tetragonal CdSnO2 in P4mm, No. 99
functional: LDA
remark: doubtful: it includes the strain energy of another functional's geometry
E_f: -1.17 eV per atom

orthorhombic RuIrO4 in Cmmm, No. 65
functional: MACE-MPA-0 (machine-learned potential)
E_f: -1.06 eV per atom

orthorhombic Ga2Al3P2As3 in Imm2, No. 44
functional: revTPSS
E_f: -0.43 eV per atom

rhombohedral Pb3MgSe4 in R-3m, No. 166
functional: PET-MAD-S 1.6 (machine-learned potential)
E_f: -0.85 eV per atom

baddeleyite TiO2
functional: PBEsol
E_f: -3.13 eV per atom
measured: TiO2 (rutile, P42/mnm): formation enthalpy -225 kcal/mol (298 K)

monoclinic Pd8GeSi7 in Cm, No. 8
functional: PBEsol
E_f: -0.61 eV per atom

Sn5S2Se3 in C2/m
functional: MACE-MPA-0 (machine-learned potential)
E_f: -0.42 eV per atom

orthorhombic Y2NiBiO7 in Imma, No. 74
functional: PBE+U
E_f: -2.47 eV per atom

rhombohedral Rb2NaCr3F12 in R-3m, No. 166
functional: PBE+U
E_f: -3.10 eV per atom

antiperovskite La3InN in Pm-3m, No. 221
functional: PBEsol
remark: doubtful: it includes the strain energy of another functional's geometry
E_f: -0.93 eV per atom

Cs2LiGaCl6 in P4/mmm
functional: PBE
E_f: -1.62 eV per atom

trigonal HgS in P3121, No. 152
functional: PET-OMAD-S (machine-learned potential)
E_f: -0.08 eV per atom
measured: formation enthalpy -58.2 kJ/mol (α (cinnabar), 298 K)

monoclinic ZrMoO5 in Pm, No. 6
functional: LDA
remark: doubtful: it includes the strain energy of another functional's geometry
E_f: -2.77 eV per atom

tetragonal In4PAs3 in P-4m2, No. 115
functional: PET-MAD-S 1.6 (machine-learned potential)
E_f: -0.38 eV per atom

orthorhombic PbGe7 in Pmm2, No. 25
functional: rSCAN
remark: doubtful: it includes the strain energy of another functional's geometry
E_f: 0.10 eV per atom

orthorhombic Sr2ZrPbO6 in Pmm2, No. 25
functional: PBE
remark: doubtful: it includes the strain energy of another functional's geometry
E_f: -2.44 eV per atom

monoclinic K6TiVO7 in Pc, No. 7
functional: PBE+U
E_f: -2.34 eV per atom

tetragonal Pb2BiTaO6 in P4/mmm, No. 123
functional: BLYP
E_f: -1.67 eV per atom

tetragonal LaRu2Ge2 in I4/mmm, No. 139
functional: PBEsol
E_f: -0.68 eV per atom

tetragonal Mg2Al5 in I4/mmm, No. 139
functional: SevenNet-l3i5 (machine-learned potential)
E_f: 0.01 eV per atom

SbFeO2F2 in C2/c
functional: PBE+U
E_f: -2.20 eV per atom

hexagonal NaSr2AsCl2 in P-6m2, No. 187
functional: PBE
E_f: -1.62 eV per atom

triclinic InAl2GaAs3Sb in P1, No. 1
functional: r²SCAN
E_f: -0.43 eV per atom

hexagonal HfZrN2 in P-6m2, No. 187
functional: PET-OMat-S (machine-learned potential)
E_f: -1.77 eV per atom